Calculated properties

formula  case  functional  remark  co-adsorption energy of both molecules before reaction (negative if bound) [eV]  reaction energy (from the separated reactants to the separated products) [eV]  reaction energy (from the separated reactants to the adsorbed products, before desorption) [eV]  desorption energy of both gaseous products [eV]
α-SiO2 (cristobalite) (101) with 4.9 surface Si-CH3 moieties per nm²  etch step (*O)3Si(CH3) + HF(g) + HF(g) → (*O)3SiF + CH4(g) + HF(g) (HF replacing CH3, with a second HF as the proton's relay), 1.63 nm² cell  HSE06-D3(BJ)//r2SCAN+rVV10 with a ωB97M-V cluster correction  not checked against measurements  -0.82  -1.57  -1.95  0.38